Computed values

Crystal; Case; Theory; Remark; Zn 2p3/2 BE (vs. E_vac of the adsorbate-free surface, one-point calibration to experiment) [eV]
hydroxyl-covered wurtzite-type ZnO(0001) bearing 5.6 bridge-bonded OH groups per square nanometer; "surface Zn atom (bonded to 4 O; 1.3 Å below the adsorbate-free surface's top heavy atom) beside adsorbed atomic O, coverage 0.92 per nm²"; PBEsol ΔSCF on r2SCAN+rVV10 geometries; "the slab has an unscreened polarization field; the slab's own field lowers the top's lines by roughly 0.2 eV against the substrate's; its calibration, in a metal, may not carry over; a bond of the surface opens"; 1024.71